First-principles data

Compound	Space group	Case	Theory	Remark	Result	lab value
Mn2Ge3O8	#212	-	HSE06	-	theoretical band gap 3.78 eV	-
β-MnS	F-43m	-	r²SCAN	-	bulk modulus 60 GPa	MnS (alabandite, Fm-3m): bulk modulus 81 GPa (XRD under pressure)
Cu2Nb2Se3S	#11	-	HSE06	-	theoretical band gap 0.07 eV	-
Cu6Ge5O14(CO4)	#1	-	r2SCAN+U	-	formation energy -1.34 eV/atom	-
Gd17Bi7O36	#156	-	r2SCAN, for its lowest face	-	surface energy 0.65 J/m²	-
RbAc6P5Te2	#166	-	r²SCAN	-	electronic permittivity by r2SCAN 9.23	-
Pt2Ge5	#15	-	r²SCAN	-	net magnetic moment 0.00 μB/atom	-
Cd2P5 (110)	#216	-	r²SCAN	may be polar	surface energy 0.78 J/m2	-
Ga23Ge2As23	#156	-	r²SCAN	-	volume 22.8 Å³/atom	-
SrZrSe3	Pnma	-	HSE06	-	net magnetic moment 0.00 μB/atom	-
Ba3Sc2Cu6In2O5	#25	-	GGA-PBEsol	-	formation energy -1.64 eV/atom	-
SrCu3Al2	Pnma	-	r²SCAN	-	shear modulus 41 GPa; Young's modulus 104 GPa	-
TiAu12	Im-3	(310) surface	r²SCAN	-	surface energy 0.99 J/m2	-
Sr2BeTiO5	Imma	-	r²SCAN	-	net magnetic moment 0.00 μB/atom	-
rhombohedral perovskite CsGeBr3	-	-	HSE06+D3	-	volume 34.1 Å³/atom	-
GdMg3N3	#194	-	r²SCAN	the magnetic order is undecided	net magnetic moment 1.00 μB/atom	-
CaLa2SnO6	R-3	-	HSE06	-	theoretical band gap 5.79 eV	-
Zn3Ga4Al3Ge3N13	#173	-	r²SCAN	-	density 5.46 g/cm³; energy above competing phases 36 meV/atom; cohesive energy 4.56 eV/atom	-
Nb2CoSi2	Immm	-	r²SCAN	-	density 7.12 g/cm³; energy above competing phases -1 meV/atom; cohesive energy 6.07 eV/atom; states at Fermi level 0.56 per eV per atom	-
Pt2PbSb	#59	-	r²SCAN	-	net magnetic moment 0.00 μB/atom	-
HfZr2C2	#15	-	r²SCAN	-	bulk modulus 170 GPa	-
SrLaMgFeO6	#8	-	HSE06	-	theoretical least direct gap 2.38 eV	-
Sr4Co3TeO12	#148	-	r2SCAN+U	the crystal is unstable	energy to give off O2 -3.19 eV per molecule	-
Sr2LaV2O7	#11	-	r²SCAN	-	net magnetic moment 0.00 μB/atom	-
MgIn2Ti(BO3)4	#2	-	HSE06	-	theoretical band gap 4.16 eV	-
CaAl2Si2O7(OH)2·H2O	#33	-	r²SCAN	-	bulk modulus 129 GPa	-
sulvanite Cu3VS4 (211)	-	-	r²SCAN	may be polar	surface energy 0.73 J/m2	-
Li2Y4W7O22	P3	-	r²SCAN	-	volume 12.2 Å³/atom	-
ReB3	#187	compare: mixture	BEEF-vdW	-	formation energy in BEEF-vdW -0.285 eV per atom; spread of the formation energy over BEEF-vdW's ensemble 0.069 eV per atom; spread of the energy above the mixture of its competing phases 16 meV per atom; share of the ensemble in which it lies below the mixture of its competing phases 2 %	-
Mn4CrO8	#12	-	r2SCAN+U	-	largest atomic moment 4.15 μB; magnetisation 0.00 T; lead of parallel spins over the best other order -16 meV per magnetic atom	-
CoIrZnAl (110)	#216	-	r²SCAN	-	adsorption energy of whole H2O in r2SCAN -0.55 eV	-
Sc6Hf8N15	#87	-	r²SCAN	-	density 9.30 g/cm³; energy above competing phases 22 meV/atom; cohesive energy 7.11 eV/atom; states at Fermi level 0.18 per eV per atom	-